First-principles data

At the B2GP-PLYP-D3(BJ)//ωB97X-D3(BJ) level, the polar dissociation of an isolated SeBr(NH₂) molecule to Se(NH₂)⁺ and Br⁻ by electron impact (remark: not checked against measurements) shows a 0 K thermochemical threshold energy of 7.36 eV.

At the RPBE ΔSCF on r2SCAN+rVV10 geometries level, a Mo atom (in Cl2MoO; bonded to O and 2 Cl, and to 2 Ru of the surface) of the adsorbed product of the step MoO2Cl2 → MoOCl2* + O* on bare Ru(0001) (coverage 0.99 per nm²) (remark: its lab check passed, but had no case like this; its calibration, in a metal, may not carry over; the product may have lower forms; less sure for a transition metal in a compound) shows a Mo 3d5/2 core-level binding energy (CLBE, Fermi-level reference, aligned to one measured peak) of 228.89 eV.

According to r2SCAN on HSE06 geometries, the N(O)-Vac(O) complex in polar orthorhombic HfO₂ (Pca2₁, No. 29) (charge 0, spin 1/2, on the O site with 3 Hf at a mean 2.10 Å and the O site with 4 Hf at a mean 2.18 Å, about C1 symmetry, nucleus: Hf with 5 O at 2.08 to 2.19 Å and 1 N at 2.12 Å, 3.92 Å from the atom with the most spin) (remark: the electron may be partly the host's own) has a Voronoi atomic spin population ρ of 0.160 electrons.

According to a collision-limit estimate on CCSD(T)//PBE0-D3(BJ), the gas-phase reaction SnMe2(OH)2 → SnMe(OH)2 + Me (remark: not checked against measurements) has a log10(k∞,max/s⁻¹) at 200 °C of -13.5, a log10(k∞,max/s⁻¹) at 300 °C of -7.9 and a log10(k∞,max/s⁻¹) at 400 °C of -4.0.

According to r2SCAN, an In atom (neighbours O at 2.10, 2.14, 2.19, 2.20, 2.22 and 2.30 Å; nearest metal Zn at 2.96 Å) in amorphous In-Ga-Zn-O (In:Ga:Zn = 1:1:2) (pristine, quenched model 1) (remark: not checked against measurements; a learned potential made the glass) has an In 1s binding energy shift in the initial-state approximation, relative to the In mean in the pristine film of -0.27 eV.

According to r2SCAN+rVV10//rev-vdW-DF2, the reaction Mo(CH3NCH2)(N(CH3)2)3* → Mo(N(CH3)2)3* + CH3NCH2* on Mo(321) (remark: this method puts whole depositions too far uphill) has a reaction energy with each species adsorbed separately of -1.95 eV.

At the r2SCAN+rVV10 level, the band of the bend of NH bonded to Hf and Si (mixed with the symmetric N-C stretch of CH3 bonded to N; one mode per cell) at the reacting site after the step N-H* + Hf(NMe2)4 → N-Hf(NMe2)3* + HNMe2 on β-phase Si₃N₄ (0001) surface with areal densities of 6.0 NH₂/nm² and 6.0 NH/nm² (cell area 1.5 nm²) (remark: the product may have lower forms) shows a relative contribution of the named vibration to the band of 56 %.

At the PBEsol level, the band of the antisymmetric C-H stretch of CH3 bonded to C (4 modes per cell) at the reacting site after the step O-H* + O-Hf(NEtMe)3* → (O)2Hf(NEtMe)2* + HNEtMe (earlier: Hf(NEtMe)4 binds at O-H and loses NEtMe as HNEtMe) on amorphous SiO2 with 4.1 OH per nm² (1.5 nm² cell) (remark: not checked against measurements; one small patch, and a learned potential made the glass; the product may have lower forms) shows a per-cell infrared absorption intensity for light polarized normal to the surface of 18 km/mol.

At the r2SCAN+rVV10 level, P(O) in romarchite (SnO) shows a Bader charge of the P atom in charge state -1 of -1.01 e.

At the HSE06 (relaxed in HSE06) level, one added water molecule (whole or as two hydroxyls) in amorphous In-Ga oxide (In:Ga = 1:2) (at a site beside a void where it rests at charge 0 as two hydroxyls, with O bonded to Ga at 1.92 Å, Ga at 2.12 Å, In at 2.48 Å, and O bonded to Ga at 1.98 Å, Ga at 1.98 Å, Fermi level at the conduction band minimum, against water vapour) (remark: a learned potential made the glass; not checked against measurements, and a related check on crystals missed; without dispersion; one site in one model) shows an energy of formation for charge state 0 of -0.92 eV.

At the r2SCAN+rVV10//rev-vdW-DF2 level, the reaction H2O* + Cl* → HCl* + OH* on Co(0001) (remark: not checked against measurements) shows a reaction energy with each species adsorbed separately of 1.14 eV.

According to r2SCAN, the Hᵢ-Hᵢ complex in 4H-SiC (P6₃mc, No. 186) (4H host, defect charge 0) (remark: such values missed their lab check) has a C 1s binding-energy shift from the defect-free crystal in the initial-state approximation (average of 2 atoms 2.1 Å from the defect center) of 0.12 eV, a C 1s E_B(defective) − E_B(pristine) in the initial-state picture for an atom 2.2 Å from the defect centre of 0.11 eV and a C 1s binding-energy shift from the defect-free crystal in the initial-state approximation (average of 3 atoms 2.3 Å from the defect center) of 0.01 eV.